CuGa2SbS2 in I-4m2, no. 119, lattice parameters set to CuGa2AsS2 values
functional: DFT-r2SCAN
mean distance to the closest neighbouring atom: 2.312 Å
average distance from the Sb site to its 4 nearest neighbors: 2.507 Å

ZrSnSSe3 in Cm, no. 8, +1.6% equibiaxial strain in (100), other strain components zero
functional: r2SCAN+D3(BJ)
mean distance to the closest neighbouring atom: 2.630 Å
minimum distance from Sn to its nearest neighbors: 2.637 Å
maximum distance from Sn to its first-shell neighbors: 2.791 Å

Mn4SSe3 in Amm2, no. 38, lattice parameters set to Zn4SSe3 values
functional: DFT-r2SCAN
mean distance to the closest neighbouring atom: 2.397 Å
average distance from the Mn site to its 4 nearest neighbors: 2.426 Å

Ca4TeSF4 in Cmmm, no. 65, +2.4% [010] uniaxial strain, lateral dimensions fixed
functional: DFT-r2SCAN
mean distance to the closest neighbouring atom: 2.527 Å
minimum distance from Ca to its nearest neighbors: 2.341 Å
maximum distance from Ca to its first-shell neighbors: 2.345 Å